Simulation summary

one F atom replacing one O atom in amorphous In-Ga-Zn oxide (In:Ga:Zn atomic ratio 2:3:1), fourfold-coordinated O site, originally 1.91 Å from Ga, 1.95 and 1.98 Å from two Zn, 2.20 Å from In by HSE06 (relaxed in HSE06) (remark: a learned potential made the glass; not checked against measurements; one site in one model; a lower form of another sort isn't counted) → reaction energy Er for occupying the vacant O site from ½F2 (charge state going from 0 to +1, electron chemical potential at the CBM, negative if downhill) -3.91 eV, reaction energy Er for occupying the vacant O site from ½F2 (charge state going from +2 to +1, electron chemical potential at the CBM, negative if downhill) -4.98 eV